First-principles data

- amorphous InGaZnO4, In atom (bonded to 6 O; to 5 O without the defect; 3.87 Å from the defect) at an O vacancy (charge +2; the missing O was bonded to 1 In, 2 Ga and 1 Zn; nearest metals In at 2.3 Å, Zn at 2.3 Å, Ga at 2.4 Å, Ga at 2.7 Å and Ga at 2.9 Å): HSE06 on r2SCAN geometries (remark: such values missed their lab check, which had only other elements; a learned potential made the glass; includes a lasting rearrangement of the glass) C_Q(¹¹⁵In) -199 MHz
- 4H-SiC, Bi substitutional on C (BiC), 4H polytype, hexagonal (h) C site, charge +1: HSE06 (remark: from a small supercell, whose images affect the defect strongly) on-site IFC of Bi (softest axis) 27.8 eV/Å², on-site force constant of Bi along the intermediate principal axis 28.2 eV/Å², Bi self-force constant along the stiffest principal axis 28.2 eV/Å²